In2AlAs3 (I-4m2), Si_Al, defect formation energy minimized over growth conditions / r2SCAN+rVV10 with HSE06 band edges / defect formation energy E^f for a mid-gap Fermi level 0.35 eV
Sr3AlAs3 (Cmce), Vac_Al, defect formation energy minimized over growth conditions / r2SCAN+rVV10 with HSE06 band edges (remark: further charges may be stable) / defect formation energy E^f for a mid-gap Fermi level 1.37 eV
SrCa3Ge2 (Pmc2_1), Sr_Ca, 2b (0.5 0.43 0.04), allowed μi giving the lowest defect E_form / r2SCAN with HSE06 band edges / defect formation energy E^f for a mid-gap Fermi level -0.01 eV
zinc carbodiimide (I-42d), S_N, in equilibrium with the competing phases the host would decompose into / r2SCAN with HSE06 band edges (remark: further charges may be stable) / defect formation energy E^f for a mid-gap Fermi level 3.29 eV
GeAs4Se7 (P-3m1), As vacancy, site 2d at 1/3 2/3 0.16, in the growth that favours it most / r2SCAN+rVV10 with HSE06 band edges / defect formation energy E^f for a mid-gap Fermi level -0.92 eV
3R-silver indium oxide, Vac_In, in equilibrium with the competing phases the host would decompose into / r2SCAN with HSE06 band edges / defect formation energy E^f for a mid-gap Fermi level 5.11 eV
BeSiAsP (I2_12_12_1), Vac_Si, defect formation energy minimized over growth conditions / r2SCAN with HSE06 band edges (remark: further charges may be stable) / defect formation energy E^f for a mid-gap Fermi level 2.47 eV
CdZn2Te3 (Cc), Zn vacancy, site 4a at 0.0 0.25 0.5, in the growth that favours it most / r2SCAN+rVV10 with HSE06 band edges / defect formation energy E^f for a mid-gap Fermi level 0.51 eV
Cd3BeTe4 (P-43m), Li_Be, defect formation energy minimized over growth conditions / r2SCAN+rVV10 with HSE06 band edges / defect formation energy E^f for a mid-gap Fermi level -0.22 eV
h-boron nitride, Ni_B, defect formation energy minimized over growth conditions / r2SCAN+rVV10 with HSE06 band edges / defect formation energy E^f for a mid-gap Fermi level 5.11 eV
bismuth(III) iodide (P-31m), Cu_i, defect formation energy minimized over growth conditions / r2SCAN+rVV10 with HSE06 band edges / defect formation energy E^f for a mid-gap Fermi level 0.78 eV
wurtz-stannite Ag2CdSiS4, Cd_Ag, defect formation energy minimized over growth conditions / r2SCAN with HSE06 band edges / defect formation energy E^f for a mid-gap Fermi level 0.44 eV